First-principles data

- adsorbed NH<sub>3</sub> → adsorbed NH<sub>2</sub> + adsorbed H on Ru(10-15) bearing 2.4 Me-amd ligands per nm², 1.69 nm² cell, Me-amd: N,N'-dimethylacetamidinate: harmonic transition-state theory on RPBE//rev-vdW-DF2 (remark: any barrier to entering the layer is left out) log10 of the reaction probability per collision from the gas (300 °C, if the layer doesn't block it) -11.7
- reaction Mo(PhEt)2* → Mo(PhEt)* + PhEt* on Mo(321) precovered with 0.6 PhEt per nm², 1.67 nm² cell, PhEt: ethylbenzene: harmonic transition-state theory on r2SCAN+rVV10//rev-vdW-DF2 (remark: the same calculation in rev-vdW-DF2 missed its lab check on clean surfaces' barriers; any barrier to entering the layer is left out; may be too fast, as any rise to the separated fragments isn't counted) log10 of the reaction probability per collision from the gas (300 °C, if the layer doesn't block it) 0.0